Computed values

Calculations on K2Ta2O3F6 (Pnma) with r²SCAN yield a nearest neighbours (Ta–O) of 1.90 Å, a nearest neighbours (Ta–F) of 1.96 Å and a nearest neighbours (K–F) of 2.71 Å.

With r²SCAN, we obtain for orthorhombic CuInMg2 (Amm2) a mean Bader basin volume (Mg) of 7.4 Å³, a mean Bader basin volume (Cu) of 27.6 Å³ and a mean Bader basin volume (In) of 34.8 Å³.

Calculations on orthorhombic HfIrTa (Pmmn) with r²SCAN yield a formation energy of -0.7 eV per atom.

With r2SCAN+U, we obtain for triclinic BaF8Tl2W (P-1) a field gradient Vzz (W) of 23.9 ×10²¹ V/m² and a field gradient's asymmetry (W) of 0.38.

Calculations on BaAuAl (P4/nmm) with r²SCAN yield a unscreened plasma energy of free electrons of 4.29 eV, a least unscreened plasma energy over polarisations of 1.44 eV, a lowest plasmon of 8.07 eV, a sunlight absorbed by an opaque piece of 40 %, a daylight through a 10 nm film of 25 % and a width of hyperbolic range of 0.26 eV.

Calculations on La5Sn2O12 (C2/m) with r²SCAN yield a states at the Fermi level of 0.52 per eV per atom.

Calculations on monoclinic Au3Sb2Sn2 (C2/m) with r2SCAN+rVV10 yield a plasma frequency of 5.91 eV, a rms Fermi velocity of 9.14 ×10⁵ m/s, a resistivity times mean free path of 13.7 ×10⁻¹⁶ Ω m², a lowest plasma frequency of 4.77 eV, a highest plasma frequency of 6.57 eV and a resistivity times mean free path along best axis of 11.1 ×10⁻¹⁶ Ω m².

With r²SCAN, we obtain for tetragonal GeMg4Sn3Sr2 (P-4m2) a formation energy of -0.5 eV per atom.

Calculations on monoclinic AuP2Sn (C2/m) with r²SCAN (remark: metallic, and in good metals electrons carry most of the heat) yield a bulk over shear modulus of 1.78, a longitudinal sound speed of 4.10 km/s, a transverse sound speed of 2.32 km/s, a mean sound speed of 2.58 km/s, a Debye temperature of 279 K and a minimum lattice thermal conductivity of 0.64 W/(m K).

With r²SCAN, we obtain for tetragonal Ag2Ba2O2Se2Zn (I4/mmm) a gap slope with pressure of 59.4 meV/GPa, a calculated gap slope with log volume of -3.89 eV, a calculated least direct gap slope with log volume of -3.90 eV and a hydrostatic bulk modulus of 65.4 GPa.

With r²SCAN, we obtain for Hf3Pt4Si4 (Immm) a unscreened plasma energy of free electrons of 1.75 eV, a least unscreened plasma energy over polarisations of 1.48 eV, a lowest plasmon of 19.82 eV, a sunlight absorbed by an opaque piece of 50 %, a daylight through a 10 nm film of 25 % and a width of hyperbolic range of 0.00 eV.

Calculations on orthorhombic La6SbZn5 (Cmmm) with r²SCAN yield a states at the Fermi level per eV per atom of its element (La 5d) of 1.24, a states at the Fermi level per eV per atom of its element (La 4f) of 0.11, a states at the Fermi level per eV per atom of its element (Zn 3d) of 0.014, a states at the Fermi level per eV per atom of its element (Sb 5s) of 0.021 and a states at the Fermi level per eV per atom of its element (Sb 5p) of 0.18.

With r²SCAN, we obtain for tetragonal CrPd2Pt9 (P4/mmm) a nearest neighbours (Cr–Pt) of 2.73 Å, a nearest neighbours (Pt–Pt) of 2.73 Å and a nearest neighbours (Pd–Pt) of 2.77 Å.

With r2SCAN+rVV10 shifted to the HSE06 gap, we obtain for GdBiOSe2 (P4/nmm) a refractive index at 589 nm (across c) of 4.21 and a refractive index at 589 nm (along c) of 3.49.

Calculations on HgGa2O4 (Fd-3m) with r²SCAN yield a field gradient's asymmetry (O) of 0.00, a quadrupole coupling size (O) of 0.409 MHz and a highest NQR line (O) of 0.123 MHz.

With r²SCAN, we obtain for tetragonal CdGeIn2N4 (I-42m) a gap slope with pressure of 25.2 meV/GPa, a calculated gap slope with log volume of -3.78 eV, a calculated least direct gap slope with log volume of -3.78 eV and a hydrostatic bulk modulus of 150 GPa.

With r²SCAN, we obtain for Pd8Cu2Au3 (P2/m) a states at Fermi level with spin-orbit coupling of 1.00 per eV per atom.

Calculations on trigonal LaO8P2Sc (P-3m1) with HSE yield a calculated band gap of 5.9 eV.

With r2SCAN+U, we obtain for Mn3(PO4)2 (P21/c) a gap slope with pressure of -5.7 meV/GPa, a calculated gap slope with log volume of 0.48 eV, a log moment slope with log volume of 0.06 and a hydrostatic bulk modulus of 83.5 GPa.

Calculations on triclinic C22H24CuN4O4 (P-1) with r2SCAN+rVV10 shifted to the HSE06 gap yield a refractive index at long wavelengths of 1.71, an electronic permittivity of 2.91, a refractive index at 589 nm of 1.74, a birefringence at long wavelengths of 0.284, a birefringence at 589 nm of 0.310 and a Abbe number of 32.

Calculations on rhombohedral Ga2S4Zn (R-3m) with r2SCAN+rVV10 yield an energy above hull of 83 meV/atom, a cohesive energy of 3.67 eV/atom and a density of 3.92 g/cm³. In experiments on Ga2S4Zn (defect chalcopyrite, I-4), the density is 3.8 g/cm³ (structure uncertain).

Calculations on trigonal Cl6KMoTl (P-31c) with HSE yield a calculated band gap of 1.5 eV.

Calculations on triclinic C12H4N2S2 (P-1) with r2SCAN+rVV10 yield a gap slope with pressure of -202 meV/GPa, a calculated gap slope with log volume of 2.46 eV, a calculated least direct gap slope with log volume of 2.50 eV and a hydrostatic bulk modulus of 12.2 GPa.

Calculations on MoRu6Al5 (Cmmm) with r²SCAN yield a mean Bader charge (Mo) of 0.90 e, a mean Bader charge (Ru) of -1.85 e and a mean Bader charge (Al) of 2.04 e.